- CaIrO3-type NaCoF3: r2SCAN+U shifted to the HSE06 gap onset of direct absorption at 1 per μm 5.11 eV, calculated onset above band gap 0.11 eV, onset of direct absorption at 10 per μm 7.23 eV, direct absorption at 589 nm 0.00 per μm, efficiency of an ideal solar cell 0.5 μm thick by direct absorption 0.0 %
- BaZnTe2O7 [Ama2]: r2SCAN shifted to the HSE06 gap onset of direct absorption at 1 per μm 4.07 eV, calculated onset above band gap 0.50 eV, onset of direct absorption at 10 per μm 4.51 eV, direct absorption at 589 nm 0.00 per μm, efficiency of an ideal solar cell 0.5 μm thick by direct absorption 0.4 %
- RbLiGa2H8 [R-3]: r2SCAN shifted to the HSE06 gap onset of direct absorption at 1 per μm 6.47 eV, calculated onset above band gap 0.28 eV, onset of direct absorption at 10 per μm 6.57 eV, direct absorption at 589 nm 0.00 per μm, efficiency of an ideal solar cell 0.5 μm thick by direct absorption 0.0 %
- Cs2Ba(O2)2 [I-42d]: r2SCAN shifted to the HSE06 gap onset of direct absorption at 1 per μm 4.23 eV, calculated onset above band gap 0.12 eV, onset of direct absorption at 10 per μm 4.79 eV, direct absorption at 589 nm 0.00 per μm, efficiency of an ideal solar cell 0.5 μm thick by direct absorption 0.0 %
- C8H14Cu2N6O5 [C2/c]: r2SCAN+rVV10 shifted to the HSE06 gap onset of direct absorption at 1 per μm 3.90 eV, calculated onset above band gap 0.02 eV, onset of direct absorption at 10 per μm 3.90 eV, direct absorption at 589 nm 0.00 per μm, efficiency of an ideal solar cell 0.5 μm thick by direct absorption 0.1 %
- YSiSe3 [P2_1/c]: r2SCAN shifted to the HSE06 gap onset of direct absorption at 1 per μm 2.87 eV, calculated onset above band gap 0.15 eV, onset of direct absorption at 10 per μm 3.32 eV, direct absorption at 589 nm 0.00 per μm, efficiency of an ideal solar cell 0.5 μm thick by direct absorption 5.7 %
- Rb2PmBiS4 [P2/m]: r2SCAN+rVV10 shifted to the HSE06 gap (remark: 4f levels left out) onset of direct absorption at 1 per μm 3.07 eV, calculated onset above band gap 0.34 eV, onset of direct absorption at 10 per μm 3.62 eV, direct absorption at 589 nm 0.00 per μm, efficiency of an ideal solar cell 0.5 μm thick by direct absorption 3.7 %
- C4H12CoO9 [Cc]: r2SCAN+U+rVV10 shifted to the HSE06 gap onset of direct absorption at 1 per μm 4.16 eV, calculated onset above band gap 0.09 eV, onset of direct absorption at 10 per μm 4.22 eV, direct absorption at 589 nm 0.00 per μm, efficiency of an ideal solar cell 0.5 μm thick by direct absorption 0.0 %